First-principles data

According to HISS, F on O's site in amorphous InGaZnO4 (cooled at 270 K/ps) (at an O site originally bonded to Ga at 1.88 Å, In at 2.08 Å, Zn at 2.28 Å, In at 2.36 Å) (remark: a learned potential made the glass; not checked against measurements; one site in one model) has an energy change on filling the oxygen vacancy from ½F₂ (charge 0 before and +1 after, Fermi level at the conduction band edge, negative if favourable) of -3.98 eV and an energy change on filling the oxygen vacancy from ½F₂ (charge +2 before and +1 after, Fermi level at the conduction band edge, negative if favourable) of -5.01 eV.